Simulation summary

Compound	Symmetry	Method	Result	experimental value
B6 La1	Pm-3m, No. 221	r²SCAN	frequency of the softest optical mode at the Brillouin-zone center 191 cm-1; maximum zone-center phonon frequency without the nonanalytic correction 1256 cm-1	highest zone-centre phonon = 1258 cm⁻¹ (single crystal, A1g mode, highest of the Raman-active modes, Raman scattering)
IrSBr	Pmmn	r2SCAN+rVV10	frequency of the softest optical mode at the Brillouin-zone center 63 cm-1; highest zone-centre vibrational frequency including the LO shift 439 cm-1; mean polar phonon frequency 84 cm-1	-